First-principles data

| Formula | Symmetry | Case | Method | Remark | Result |
|---|---|---|---|---|---|
| Sn₂SiGe₃ | I4̄m2, No. 119 | V_Ge⁰ center (next to 4 Sn), relative to the pure elements, supercell of 30 atoms | optPBE-vdW | doubtful: it includes the strain energy of another functional's geometry | defect formation energy 0.52 eV |
| CuNiO₂ | I4₁22, No. 98 | - | HSE06 | - | density of states within about 0.4 eV of the Fermi level 0.350 states/eV per atom; energy of mixing from CuO and NiO in the P42/mmc structure 30.83 meV/atom |
| BaPdNiGa | R3m | (11-20) surface, 6.4 Å film | PBEsol | - | surface energy 1.00 J/m2 |
| Cd5S2Te3 | Imm2 | (100) surface, 4.4 Å film | LDA | doubtful: it includes the strain energy of another functional's geometry | surface energy 0.32 J/m2 |
| Ca₂PbI₆ | P3̄1m, No. 162 | - | r2SCAN+D3(BJ) | - | lattice constant a 7.836 Å; lattice constant c 7.008 Å |
| InAl₂As₂Sb | P3m1, No. 156 | S_As center (site 3 of 4), substituted fraction x = 1/12 | r2SCAN+SOC | doubtful: it includes the strain energy of another functional's geometry | substitution energy 0.44 eV |
| Sn₂GeS₂Se₄ | C2/m, No. 12 | nanosheet, 1L | SCAN+rVV10 | - | electron affinity 5.47 eV |
| Y₂Pt₄InGa | P3̄m1, No. 164 | (101̄0)-oriented surface, slab thickness = 7.7 Å | PBEsol | - | work function 3.92 eV |